r2SCAN gives Ba3 Ir2 Li1 O9 (P6$_3$/mmc) a bulk modulus of 89 GPa.
r2SCAN gives Si6 Sr5 (Cmmm) a permittivity at 633 nm (ε1) of 6.2 and a permittivity at 633 nm (ε2) of 6.3.